DFT results

r2SCAN+rVV10 and HSE06 run on monoclinic C14H10MnN6Ni (C2/m) (remark: has imaginary modes) finished: static dielectric constant ε0 = 3.6
r2SCAN+U and HSE06 run on triclinic Sr3LaMn2W2O12 (P1) finished: effective e33 along the optimum direction = 0.43 C/m², maximum longitudinal piezoelectric strain coefficient = 2.8 pC/N, max. piezo charge constant d (shear mode) = 5.1 pC/N, unsigned hydrostatic piezo coefficient dh = 1.4 pC/N, maximum longitudinal piezoelectric voltage coefficient = 12.4 mV m/N, highest electromechanical coupling constant K² (thickness mode) = 0.4 %
r2SCAN+U and HSE06 run on HfV3O9 (Cc) finished: elastic stiffness constant C44 = 16.8 GPa, elastic stiffness constant C55 = 35.6 GPa, elastic stiffness constant C66 = 35.8 GPa, elastic stiffness constant C15 = -6.8 GPa, elastic stiffness constant C25 = 5.6 GPa, elastic stiffness constant C35 = 10.6 GPa
r2SCAN+U+rVV10 run on hexagonal CsVBr3 (P63/mmc), at 300 K finished: cubic anharmonic force as a percentage of the harmonic force at classical thermal displacements = 24, four-phonon share of heat-carrying phonon scattering in per cent = 22, coherences' conductivity κC as a percentage of total lattice thermal conductivity = 8
DFT (r2SCAN) run on orthorhombic BaSrGeO4 (P212121) finished: mean Ba on-site force constant = 95 N/m, mean Sr on-site force constant = 113 N/m, mean Ge on-site force constant = 602 N/m, mean O on-site force constant = 198 N/m
r2SCAN+rVV10 and r2SCAN run on BiAs2S4 (P1) finished: frequency of the strongest Raman-active phonon = 98 cm⁻¹, percentage share of the strongest Raman line in the spectrum's area = 6, Raman efficiency of the strongest peak = 2700 ×10⁻⁹ per cm per sr, Raman efficiency summed over all modes = 49000 ×10⁻⁹ per cm per sr, average high-frequency dielectric constant ε∞ = 9.54
r2SCAN+rVV10 run on Zn(H2PO4)2·2H2O (P21/c) finished: Zn rms displacement from equilibrium along a, ⟨u_a²⟩^(1/2), at 298 K = 0.102 Å, Zn rms displacement from equilibrium along b, ⟨u_b²⟩^(1/2), at 298 K = 0.093 Å, root-mean-square displacement of zinc along the c axis at 298 K = 0.098 Å, H rms displacement from equilibrium along a, ⟨u_a²⟩^(1/2), at 298 K = 0.162 Å, H rms displacement from equilibrium along b, ⟨u_b²⟩^(1/2), at 298 K = 0.162 Å, root-mean-square displacement of hydrogen along the c axis at 298 K = 0.153 Å
r2SCAN+U and HSE06 run on orthorhombic MgV3O7 (Pnma) finished: static dielectric constant ε0 = 9.8